PET-OMAD-S (machine-learned potential) gives LaYTa2O8 in P2 (+0.5% uniaxial strain along [010]) a mean atomic volume of 13.2 A^3/atom.

HSE predicts that Li2SbNbO6 in R-3 has a calculated minimum direct energy gap of 4.731 eV.